DFT results

Ba₂SnSb₂ [Immm, orthorhombic] by r2SCAN -> volume 36.4 Å³/atom
Nb4Fe2NiPtSn4 [I-4] by AM05 -> volume 18.0 Å³/atom